First-principles data

Boltzmann equation in PET-MAD, on a structure that the potential relaxed and DFT didn't gives PtGeIr2S4 (Cc, no. 9) (temperature: 300) an average phonon thermal conductivity at room temperature from Boltzmann transport with an ML potential of 12.29 W m⁻¹ K⁻¹, a MLIP-BTE lattice thermal conductivity κ_L in the best-conducting direction at room temperature of 13.90 W m⁻¹ K⁻¹, a lowest principal lattice thermal conductivity (LTC) at room temperature from a phonon BTE calculation with a machine learning potential (MLP) of 9.40 W m⁻¹ K⁻¹, a κ_L,max/κ_L,min at room temperature (MLIP, BTE) of 1.48, an isotropic average of κ_l at room temperature in the absence of isotopic disorder (MLFF-based Boltzmann transport calculation) of 12.44 W m⁻¹ K⁻¹ and a MLIP-BTE average phonon linewidth normalized by frequency at room temperature of 0.60 %.
Boltzmann equation in PET-MAD, on a structure that the potential relaxed and DFT didn't gives Mg2TiGeO6 (R3, no. 146) (temperature: 300) an average phonon thermal conductivity at room temperature from Boltzmann transport with an ML potential of 10.21 W m⁻¹ K⁻¹, a MLIP-BTE lattice thermal conductivity κ_L in the best-conducting direction at room temperature of 10.64 W m⁻¹ K⁻¹, a lowest principal lattice thermal conductivity (LTC) at room temperature from a phonon BTE calculation with a machine learning potential (MLP) of 9.37 W m⁻¹ K⁻¹, a κ_L,max/κ_L,min at room temperature (MLIP, BTE) of 1.14, an isotropic average of κ_l at room temperature in the absence of isotopic disorder (MLFF-based Boltzmann transport calculation) of 10.36 W m⁻¹ K⁻¹ and a MLIP-BTE average phonon linewidth normalized by frequency at room temperature of 1.73 %.
Boltzmann equation in PET-MAD, on a structure that the potential relaxed and DFT didn't predicts that Ag2CdGeTe4 (Pc) (temperature: 300) has an average phonon thermal conductivity at room temperature from Boltzmann transport with an ML potential of 0.89 W m⁻¹ K⁻¹, a MLIP-BTE lattice thermal conductivity κ_L in the best-conducting direction at room temperature of 0.93 W m⁻¹ K⁻¹, a lowest principal lattice thermal conductivity (LTC) at room temperature from a phonon BTE calculation with a machine learning potential (MLP) of 0.86 W m⁻¹ K⁻¹, a κ_L,max/κ_L,min at room temperature (MLIP, BTE) of 1.08, an isotropic average of κ_l at room temperature in the absence of isotopic disorder (MLFF-based Boltzmann transport calculation) of 0.89 W m⁻¹ K⁻¹ and a MLIP-BTE average phonon linewidth normalized by frequency at room temperature of 5.20 %.
Boltzmann equation in PET-MAD, on a structure that the potential relaxed and DFT didn't predicts that CdZnP4 (P212121, no. 19) (temperature: 300) has an average phonon thermal conductivity at room temperature from Boltzmann transport with an ML potential of 7.26 W m⁻¹ K⁻¹, a MLIP-BTE lattice thermal conductivity κ_L in the best-conducting direction at room temperature of 7.58 W m⁻¹ K⁻¹, a lowest principal lattice thermal conductivity (LTC) at room temperature from a phonon BTE calculation with a machine learning potential (MLP) of 6.85 W m⁻¹ K⁻¹, a κ_L,max/κ_L,min at room temperature (MLIP, BTE) of 1.11, an isotropic average of κ_l at room temperature in the absence of isotopic disorder (MLFF-based Boltzmann transport calculation) of 7.46 W m⁻¹ K⁻¹ and a MLIP-BTE average phonon linewidth normalized by frequency at room temperature of 1.13 %.
Boltzmann equation in PET-MAD, on a structure that the potential relaxed and DFT didn't gives Li2GeO3 (Cmc21, no. 36) (temperature: 300) an average phonon thermal conductivity at room temperature from Boltzmann transport with an ML potential of 13.21 W m⁻¹ K⁻¹, a MLIP-BTE lattice thermal conductivity κ_L in the best-conducting direction at room temperature of 17.28 W m⁻¹ K⁻¹, a lowest principal lattice thermal conductivity (LTC) at room temperature from a phonon BTE calculation with a machine learning potential (MLP) of 9.70 W m⁻¹ K⁻¹, a κ_L,max/κ_L,min at room temperature (MLIP, BTE) of 1.78, an isotropic average of κ_l at room temperature in the absence of isotopic disorder (MLFF-based Boltzmann transport calculation) of 13.61 W m⁻¹ K⁻¹ and a MLIP-BTE average phonon linewidth normalized by frequency at room temperature of 1.38 %.
Boltzmann equation in PET-MAD, on a structure that the potential relaxed and DFT didn't gives BeTe (F-43m, no. 216) (temperature: 300) an average phonon thermal conductivity at room temperature from Boltzmann transport with an ML potential of 74.89 W m⁻¹ K⁻¹, a MLIP-BTE lattice thermal conductivity κ_L in the best-conducting direction at room temperature of 74.89 W m⁻¹ K⁻¹, a lowest principal lattice thermal conductivity (LTC) at room temperature from a phonon BTE calculation with a machine learning potential (MLP) of 74.89 W m⁻¹ K⁻¹, a κ_L,max/κ_L,min at room temperature (MLIP, BTE) of 1.00, an isotropic average of κ_l at room temperature in the absence of isotopic disorder (MLFF-based Boltzmann transport calculation) of 122.83 W m⁻¹ K⁻¹ and a MLIP-BTE average phonon linewidth normalized by frequency at room temperature of 0.30 %.
Boltzmann equation in PET-MAD, on a structure that the potential relaxed and DFT didn't gives CaPtO3 (Cmcm, no. 63) (temperature: 300) an average phonon thermal conductivity at room temperature from Boltzmann transport with an ML potential of 28.71 W m⁻¹ K⁻¹, an isotropic average of κ_l at room temperature in the absence of isotopic disorder (MLFF-based Boltzmann transport calculation) of 29.16 W m⁻¹ K⁻¹, a MLIP-BTE average phonon linewidth normalized by frequency at room temperature of 0.70 %, a coherence fraction κ_C/κ_L at room temperature (MLIP, BTE) of 0.58 %, a 4-phonon scattering normalised by total scattering for heat-transporting modes at room temperature (phonon Boltzmann equation, MLFF) of 4.8 % and a MLIP-BTE mean free path Λ_50 at 50% thermal conductivity accumulation at room temperature of 50.1 nm.
Boltzmann equation in PET-OMat, on a structure that the potential relaxed and DFT didn't gives Co2Mn5O8 (P21, no. 4) (temperature: 300) an average phonon thermal conductivity at room temperature from Boltzmann transport with an ML potential of 3.31 W m⁻¹ K⁻¹, a MLIP-BTE lattice thermal conductivity κ_L in the best-conducting direction at room temperature of 4.11 W m⁻¹ K⁻¹, a lowest principal lattice thermal conductivity (LTC) at room temperature from a phonon BTE calculation with a machine learning potential (MLP) of 2.66 W m⁻¹ K⁻¹, a κ_L,max/κ_L,min at room temperature (MLIP, BTE) of 1.54, an isotropic average of κ_l at room temperature in the absence of isotopic disorder (MLFF-based Boltzmann transport calculation) of 3.31 W m⁻¹ K⁻¹ and a MLIP-BTE average phonon linewidth normalized by frequency at room temperature of 2.05 %.
Boltzmann equation in PET-MAD, on a structure that the potential relaxed and DFT didn't predicts that Cu10HgZn4Ge5Te20 (I-4, no. 82) (temperature: 300) has an average phonon thermal conductivity at room temperature from Boltzmann transport with an ML potential of 3.69 W m⁻¹ K⁻¹, a MLIP-BTE lattice thermal conductivity κ_L in the best-conducting direction at room temperature of 3.71 W m⁻¹ K⁻¹, a lowest principal lattice thermal conductivity (LTC) at room temperature from a phonon BTE calculation with a machine learning potential (MLP) of 3.64 W m⁻¹ K⁻¹, a κ_L,max/κ_L,min at room temperature (MLIP, BTE) of 1.02, an isotropic average of κ_l at room temperature in the absence of isotopic disorder (MLFF-based Boltzmann transport calculation) of 3.73 W m⁻¹ K⁻¹ and a MLIP-BTE average phonon linewidth normalized by frequency at room temperature of 1.30 %.
Boltzmann equation in PET-MAD, on a structure that the potential relaxed and DFT didn't gives YIrO3 (Cmcm) (temperature: 300) an average phonon thermal conductivity at room temperature from Boltzmann transport with an ML potential of 20.76 W m⁻¹ K⁻¹, a MLIP-BTE lattice thermal conductivity κ_L in the best-conducting direction at room temperature of 27.66 W m⁻¹ K⁻¹, a lowest principal lattice thermal conductivity (LTC) at room temperature from a phonon BTE calculation with a machine learning potential (MLP) of 14.28 W m⁻¹ K⁻¹, a κ_L,max/κ_L,min at room temperature (MLIP, BTE) of 1.94, an isotropic average of κ_l at room temperature in the absence of isotopic disorder (MLFF-based Boltzmann transport calculation) of 20.86 W m⁻¹ K⁻¹ and a MLIP-BTE average phonon linewidth normalized by frequency at room temperature of 1.02 %.
Boltzmann equation in PET-MAD, on a structure that the potential relaxed and DFT didn't predicts that Ba9Pb3Cu6Sn6Sb2S32 (R3) (temperature: 300) has an average phonon thermal conductivity at room temperature from Boltzmann transport with an ML potential of 0.46 W m⁻¹ K⁻¹, a MLIP-BTE lattice thermal conductivity κ_L in the best-conducting direction at room temperature of 0.47 W m⁻¹ K⁻¹, a lowest principal lattice thermal conductivity (LTC) at room temperature from a phonon BTE calculation with a machine learning potential (MLP) of 0.45 W m⁻¹ K⁻¹, a κ_L,max/κ_L,min at room temperature (MLIP, BTE) of 1.05, an isotropic average of κ_l at room temperature in the absence of isotopic disorder (MLFF-based Boltzmann transport calculation) of 0.46 W m⁻¹ K⁻¹ and a MLIP-BTE average phonon linewidth normalized by frequency at room temperature of 5.16 %.
Boltzmann equation in PET-MAD, on a structure that the potential relaxed and DFT didn't gives CuScS2 (P3m1, no. 156) (temperature: 300) an average phonon thermal conductivity at room temperature from Boltzmann transport with an ML potential of 4.45 W m⁻¹ K⁻¹, a MLIP-BTE lattice thermal conductivity κ_L in the best-conducting direction at room temperature of 4.81 W m⁻¹ K⁻¹, a lowest principal lattice thermal conductivity (LTC) at room temperature from a phonon BTE calculation with a machine learning potential (MLP) of 3.72 W m⁻¹ K⁻¹, a κ_L,max/κ_L,min at room temperature (MLIP, BTE) of 1.29, an isotropic average of κ_l at room temperature in the absence of isotopic disorder (MLFF-based Boltzmann transport calculation) of 4.47 W m⁻¹ K⁻¹ and a MLIP-BTE average phonon linewidth normalized by frequency at room temperature of 2.96 %.
Boltzmann equation in PET-OMat, on a structure that the potential relaxed and DFT didn't predicts that CuHgGe2O6 (Pbca, no. 61) (temperature: 300) has an average phonon thermal conductivity at room temperature from Boltzmann transport with an ML potential of 1.04 W m⁻¹ K⁻¹, a MLIP-BTE lattice thermal conductivity κ_L in the best-conducting direction at room temperature of 1.25 W m⁻¹ K⁻¹, a lowest principal lattice thermal conductivity (LTC) at room temperature from a phonon BTE calculation with a machine learning potential (MLP) of 0.89 W m⁻¹ K⁻¹, a κ_L,max/κ_L,min at room temperature (MLIP, BTE) of 1.41, an isotropic average of κ_l at room temperature in the absence of isotopic disorder (MLFF-based Boltzmann transport calculation) of 1.04 W m⁻¹ K⁻¹ and a MLIP-BTE average phonon linewidth normalized by frequency at room temperature of 4.38 %.
Boltzmann equation in PET-MAD, on a structure that the potential relaxed and DFT didn't gives PdPt3S4 (P42/m) (temperature: 300) an average phonon thermal conductivity at room temperature from Boltzmann transport with an ML potential of 22.73 W m⁻¹ K⁻¹, a MLIP-BTE lattice thermal conductivity κ_L in the best-conducting direction at room temperature of 23.18 W m⁻¹ K⁻¹, a lowest principal lattice thermal conductivity (LTC) at room temperature from a phonon BTE calculation with a machine learning potential (MLP) of 21.83 W m⁻¹ K⁻¹, a κ_L,max/κ_L,min at room temperature (MLIP, BTE) of 1.06, an isotropic average of κ_l at room temperature in the absence of isotopic disorder (MLFF-based Boltzmann transport calculation) of 24.82 W m⁻¹ K⁻¹ and a MLIP-BTE average phonon linewidth normalized by frequency at room temperature of 0.25 %.
Boltzmann equation in PET-MAD, on a structure that the potential relaxed and DFT didn't gives BeGe3O7 (Cmcm, no. 63) (temperature: 300) an average phonon thermal conductivity at room temperature from Boltzmann transport with an ML potential of 26.92 W m⁻¹ K⁻¹, a MLIP-BTE lattice thermal conductivity κ_L in the best-conducting direction at room temperature of 42.26 W m⁻¹ K⁻¹, a lowest principal lattice thermal conductivity (LTC) at room temperature from a phonon BTE calculation with a machine learning potential (MLP) of 14.88 W m⁻¹ K⁻¹, a κ_L,max/κ_L,min at room temperature (MLIP, BTE) of 2.84, an isotropic average of κ_l at room temperature in the absence of isotopic disorder (MLFF-based Boltzmann transport calculation) of 28.20 W m⁻¹ K⁻¹ and a MLIP-BTE average phonon linewidth normalized by frequency at room temperature of 1.03 %.
Boltzmann equation in PET-MAD, on a structure that the potential relaxed and DFT didn't gives Cu2InGaO4 (P-3m1, no. 164) (temperature: 300) an average phonon thermal conductivity at room temperature from Boltzmann transport with an ML potential of 12.14 W m⁻¹ K⁻¹, a MLIP-BTE lattice thermal conductivity κ_L in the best-conducting direction at room temperature of 19.23 W m⁻¹ K⁻¹, a lowest principal lattice thermal conductivity (LTC) at room temperature from a phonon BTE calculation with a machine learning potential (MLP) of 8.59 W m⁻¹ K⁻¹, a κ_L,max/κ_L,min at room temperature (MLIP, BTE) of 2.24, an isotropic average of κ_l at room temperature in the absence of isotopic disorder (MLFF-based Boltzmann transport calculation) of 12.30 W m⁻¹ K⁻¹ and a MLIP-BTE average phonon linewidth normalized by frequency at room temperature of 3.00 %.
Boltzmann equation in PET-MAD, on a structure that the potential relaxed and DFT didn't gives Mg2VN3 (Imm2) (temperature: 300) an average phonon thermal conductivity at room temperature from Boltzmann transport with an ML potential of 57.63 W m⁻¹ K⁻¹, a MLIP-BTE lattice thermal conductivity κ_L in the best-conducting direction at room temperature of 71.14 W m⁻¹ K⁻¹, a lowest principal lattice thermal conductivity (LTC) at room temperature from a phonon BTE calculation with a machine learning potential (MLP) of 49.98 W m⁻¹ K⁻¹, a κ_L,max/κ_L,min at room temperature (MLIP, BTE) of 1.42, an isotropic average of κ_l at room temperature in the absence of isotopic disorder (MLFF-based Boltzmann transport calculation) of 60.66 W m⁻¹ K⁻¹ and a MLIP-BTE average phonon linewidth normalized by frequency at room temperature of 0.47 %.
Boltzmann equation in PET-OMat, on a structure that the potential relaxed and DFT didn't gives V4O9 (P-6c2, no. 188) (temperature: 300) an average phonon thermal conductivity at room temperature from Boltzmann transport with an ML potential of 1.42 W m⁻¹ K⁻¹, a MLIP-BTE lattice thermal conductivity κ_L in the best-conducting direction at room temperature of 2.20 W m⁻¹ K⁻¹, a lowest principal lattice thermal conductivity (LTC) at room temperature from a phonon BTE calculation with a machine learning potential (MLP) of 1.04 W m⁻¹ K⁻¹, a κ_L,max/κ_L,min at room temperature (MLIP, BTE) of 2.11, an isotropic average of κ_l at room temperature in the absence of isotopic disorder (MLFF-based Boltzmann transport calculation) of 1.43 W m⁻¹ K⁻¹ and a MLIP-BTE average phonon linewidth normalized by frequency at room temperature of 5.52 %.
Boltzmann equation in PET-MAD, on a structure that the potential relaxed and DFT didn't gives AgP2 (P21/c) (temperature: 300) an average phonon thermal conductivity at room temperature from Boltzmann transport with an ML potential of 0.70 W m⁻¹ K⁻¹, a MLIP-BTE lattice thermal conductivity κ_L in the best-conducting direction at room temperature of 1.01 W m⁻¹ K⁻¹, a lowest principal lattice thermal conductivity (LTC) at room temperature from a phonon BTE calculation with a machine learning potential (MLP) of 0.41 W m⁻¹ K⁻¹, a κ_L,max/κ_L,min at room temperature (MLIP, BTE) of 2.46, an isotropic average of κ_l at room temperature in the absence of isotopic disorder (MLFF-based Boltzmann transport calculation) of 0.70 W m⁻¹ K⁻¹ and a MLIP-BTE average phonon linewidth normalized by frequency at room temperature of 4.50 %.
Boltzmann equation in PET-MAD, on a structure that the potential relaxed and DFT didn't predicts that LiNi3CoO8 (R-3m, no. 166) (temperature: 300) has an average phonon thermal conductivity at room temperature from Boltzmann transport with an ML potential of 24.37 W m⁻¹ K⁻¹, a MLIP-BTE lattice thermal conductivity κ_L in the best-conducting direction at room temperature of 36.26 W m⁻¹ K⁻¹, a lowest principal lattice thermal conductivity (LTC) at room temperature from a phonon BTE calculation with a machine learning potential (MLP) of 0.60 W m⁻¹ K⁻¹, a κ_L,max/κ_L,min at room temperature (MLIP, BTE) of 60.30, an isotropic average of κ_l at room temperature in the absence of isotopic disorder (MLFF-based Boltzmann transport calculation) of 24.90 W m⁻¹ K⁻¹ and a MLIP-BTE average phonon linewidth normalized by frequency at room temperature of 2.03 %.
Boltzmann equation in PET-MAD, on a structure that the potential relaxed and DFT didn't gives RaPo (P63/mmc, no. 194) (temperature: 300) an average phonon thermal conductivity at room temperature from Boltzmann transport with an ML potential of 1.01 W m⁻¹ K⁻¹, a MLIP-BTE lattice thermal conductivity κ_L in the best-conducting direction at room temperature of 1.08 W m⁻¹ K⁻¹, a lowest principal lattice thermal conductivity (LTC) at room temperature from a phonon BTE calculation with a machine learning potential (MLP) of 0.88 W m⁻¹ K⁻¹, a κ_L,max/κ_L,min at room temperature (MLIP, BTE) of 1.22, an isotropic average of κ_l at room temperature in the absence of isotopic disorder (MLFF-based Boltzmann transport calculation) of 1.01 W m⁻¹ K⁻¹ and a MLIP-BTE average phonon linewidth normalized by frequency at room temperature of 2.39 %.
Boltzmann equation in PET-MAD, on a structure that the potential relaxed and DFT didn't gives GaAl3N4 (P-43m, no. 215) (temperature: 300, grain: 20) an average phonon thermal conductivity at room temperature from Boltzmann transport with an ML potential of 119.24 W m⁻¹ K⁻¹, a MLIP-BTE lattice thermal conductivity κ_L in the best-conducting direction at room temperature of 119.24 W m⁻¹ K⁻¹, a lowest principal lattice thermal conductivity (LTC) at room temperature from a phonon BTE calculation with a machine learning potential (MLP) of 119.24 W m⁻¹ K⁻¹, a κ_L,max/κ_L,min at room temperature (MLIP, BTE) of 1.00, an isotropic average of κ_l at room temperature in the absence of isotopic disorder (MLFF-based Boltzmann transport calculation) of 124.90 W m⁻¹ K⁻¹ and a MLIP-BTE average phonon linewidth normalized by frequency at room temperature of 0.25 %.
Boltzmann equation in PET-MAD, on a structure that the potential relaxed and DFT didn't predicts that InGaTeO6 (P42nm, no. 102) (temperature: 300) has an average phonon thermal conductivity at room temperature from Boltzmann transport with an ML potential of 12.99 W m⁻¹ K⁻¹, a MLIP-BTE lattice thermal conductivity κ_L in the best-conducting direction at room temperature of 13.01 W m⁻¹ K⁻¹, a lowest principal lattice thermal conductivity (LTC) at room temperature from a phonon BTE calculation with a machine learning potential (MLP) of 12.94 W m⁻¹ K⁻¹, a κ_L,max/κ_L,min at room temperature (MLIP, BTE) of 1.01, an isotropic average of κ_l at room temperature in the absence of isotopic disorder (MLFF-based Boltzmann transport calculation) of 13.10 W m⁻¹ K⁻¹ and a MLIP-BTE average phonon linewidth normalized by frequency at room temperature of 1.36 %.
Boltzmann equation in PET-OMat, on a structure that the potential relaxed and DFT didn't predicts that NdCrGeO5 (Pbam) (temperature: 300) (remark: without scattering by spins) has an average phonon thermal conductivity at room temperature from Boltzmann transport with an ML potential of 7.05 W m⁻¹ K⁻¹, a MLIP-BTE lattice thermal conductivity κ_L in the best-conducting direction at room temperature of 7.19 W m⁻¹ K⁻¹, a lowest principal lattice thermal conductivity (LTC) at room temperature from a phonon BTE calculation with a machine learning potential (MLP) of 6.97 W m⁻¹ K⁻¹, a κ_L,max/κ_L,min at room temperature (MLIP, BTE) of 1.03, an isotropic average of κ_l at room temperature in the absence of isotopic disorder (MLFF-based Boltzmann transport calculation) of 7.14 W m⁻¹ K⁻¹ and a κ_ph(300 K) along a from Boltzmann transport with a machine-learned force field of 7.19 W m⁻¹ K⁻¹.